## gas-phase dissociation MnCp(CO)2(CNMe)⁺ → Mn(CO)2(CNMe)⁺ + Cp, CNMe: methyl isocyanide
ωB97M-V//ωB97X-D3(BJ) results
remark: not checked against measurements; the double hybrid and the other functionals disagree
dissociation energy at 0 K: 3.33 eV

## the reaction AlFI2* → AlFI* + I* on Al-terminated NiAl(100)
r2SCAN+rVV10//rev-vdW-DF2 results
remark: this method puts whole depositions too far uphill
reaction energy with each species adsorbed separately: -0.16 eV

## Mo(110) (clean surface), C atom (in C4H11NSi; bonded to 2 H and C, and to 3 Mo of the surface) of reacted SiH3(NEt2) (split into C4H11NSi (on Mo) and 2 × H (on Mo)), coverage 0.89 per nm²
RPBE ΔSCF on r2SCAN+rVV10 geometries results
remark: not checked against measurements; other products may be lower
core-level C 1s binding-energy shift (relative to C bonded to 3 H and C in gaseous SiH3(NEt2), after adding the adsorbate-free surface's work function): -1.46 eV

## HfZrO4 (space group Pc), yttrium dopant on a zirconium site paired with a gallium dopant on a hafnium site (Y_Zr–Ga_Hf), polar orthorhombic phase, Hf and Zr in alternate (001) planes, charge -1, spin 1/2, about C1 symmetry, nucleus: O with 1 Hf at 2.04 Å, 1 Ga at 2.06 Å and 1 Zr at 2.19 Å, 2.58 Å from the atom with the most spin
r2SCAN on HSE06 geometries results
remark: this charge is never the stable one
CQ(¹⁷O): -1.98 MHz
site spin magnetisation (Voronoi-cell integration): 0.099 electrons

## the reaction RuCl2(CO)3* → RuCl(CO)3* + Cl* on Ru(0001) precovered with 15.7 Zn per nm², 1.02 nm² cell
r2SCAN+rVV10//rev-vdW-DF2 results
remark: the same calculation in rev-vdW-DF2 missed its lab check on clean surfaces' barriers
apparent activation energy relative to the gas-phase reactant: -2.64 eV
transition-state destabilization relative to the clean surface, both energies referenced to the gas (positive = less stable): 2.71 eV

## the reaction Ir(C2H4)2(acac)* → Ir(CH3C(O)CC(CH3)O)(C2H4)2* + H* on Ir(211) precovered with 6.6 CH3 per nm², 1.82 nm² cell, acac: acetylacetonate
harmonic transition-state theory on rev-vdW-DF2 results
remark: this method missed its lab check on clean surfaces' barriers; the barrier may be far too high, as the path may not begin at the reactant's lowest pose; DFT didn't follow the whole path; may be too fast, as any rise to the separated fragments isn't counted
log10 of the forward rate constant in s⁻¹ at 200 °C: -2.6
log10 of the forward rate constant in s⁻¹ at 300 °C: -0.1
log10 of the forward rate constant in s⁻¹ at 400 °C: 1.7
common logarithm of the reaction probability per surface collision from the gas phase at 300 °C, layer blocking not included: -12.4

## a-In-Zn-O (cation ratio In:Zn = 2:1), O atom (neighbours In at 2.06 Å (which has 5 O), In at 2.17 Å (6 O), In at 2.20 Å (5 O), In at 2.27 Å (5 O); 2.39 Å from the defect) at an O vacancy holding one H (charge +1; as H on metal; the missing O was bonded to 4 In; nearest metals In at 1.9 Å, In at 2.1 Å, In at 2.4 Å, In at 2.6 Å and In at 3.3 Å)
r2SCAN ΔSCF results
remark: not checked against measurements; a learned potential made the glass; without the cell's charged background, about 0.2 eV higher per unit of positive charge
core-electron binding energy shift ΔCEBE of O 1s from the O mean in the defect-free film: 0.33 eV

## the reactant complex of the gas-phase protolysis RhCl(CO)2 + CH3CH2OH → Rh(CH3CH2O)(CO)2 + HCl, singlet
PBE0-D3(BJ)//ωB97X-D3(BJ) results
remark: not checked against measurements
ΔH_298 with respect to the isolated reactants: -119.1 kJ mol⁻¹

## MoCl5* → MoCl4* + Cl* on the Mo/Si-terminated (110) surface of tetragonal MoSi2
RPBE//rev-vdW-DF2 results
Ea from the adsorbed reactant: 0.30 eV
apparent activation energy relative to the gas-phase reactant: -3.51 eV

## dissociation of adsorbed SiH3CH3 into SiH2CH3* and H* on the Ru/Si-terminated (110) surface of CsCl-type RuSi at an extra Si precoverage of 14.4 nm⁻², 0.97 nm² cell
harmonic transition-state theory on r2SCAN+rVV10//rev-vdW-DF2 results
remark: the same calculation in rev-vdW-DF2 missed its lab check on clean surfaces' barriers
log10 of the forward rate constant in s⁻¹ at 200 °C: 3.8
log10 of the forward rate constant in s⁻¹ at 300 °C: 5.1
log10 of the forward rate constant in s⁻¹ at 400 °C: 6.0
log10 of the fraction of gas-phase collisions with the surface that lead to reaction at 300 °C: -7.3

## second reaction intermediate of Si-N bond breaking in the wet etching of SiCN by aqueous H2PO4⁻ (cluster model Si(CH3)(NH2)2-NHSiH3), 3 further explicit waters, etchant at 1 mol/L, associative path; at this point: adduct
B3LYP-D4/C-PCM results
d(Si–N) for the bond to the leaving group: 2.025 Å
length of the new Si-O bond: 1.680 Å
angle between the newly formed bond and the leaving-group bond: 86 deg

## cubic InP (space group F-43m), sulfur dopant on a phosphorus site paired with a carbon dopant on a phosphorus site (S_P–C_P), charge 0, atom: C with 4 In at 2.21 to 2.24 Å, part of the defect
r2SCAN meta-GGA results
C Bader charge q (ground state): -1.15 e

## a-InGaZnO4 (6.9 OH/nm²), band of the bend of OH bonded to two Zn (one mode per cell) at the reacting site before the step O-H* + TiCl4 → O-TiCl3* + HCl, 1.2 nm² cell
DFT (PBEsol) results
remark: such values missed their lab check in r2SCAN+rVV10; one small patch, and a learned potential made the glass
harmonic frequency ω: 767 cm-1

## INT1 for F⁻-mediated Si–Ge bond cleavage in SiF3–Ge(SiH3)3 (SiGe cluster model) in water, 3 further explicit waters, etchant at 1 mol/L, associative path; at this point: adduct
B3LYP-D4/C-PCM results
d(Si–Ge) for the bond to the leaving group: 2.393 Å

## Pt (space group Fm-3m), Ag migration by the vacancy mechanism, path: the lowest for long-range travel, on Pt's site, paired with a vacancy of Pt
DFT (PBEsol) results
remark: a rival form or path lies close; this method missed its lab check
lowest principal value of the migration dipole tensor, P_saddle − ⟨P_ground⟩ with the ground state averaged over its orientations (positive when it dilates the lattice): -0.9 eV
middle principal value of the elastic dipole difference between the transition state and the orientational average of the ground state, positive for expansion: 3.0 eV
max. principal value of the migration dipole tensor, transition state minus orientational average of the ground state (> 0 for expansion): 11.1 eV

## cubic RuTi (space group Pm-3m), manganese diffusing by the vacancy mechanism, on Ti's site, paired with a vacancy of Ti
RPBE on r2SCAN geometries results
remark: the same calculation in r2SCAN missed its lab check; may not be converged with the cell's size; an upper bound; a lower path may be missing
diffusion activation energy at constant vacancy concentration: 2.63 eV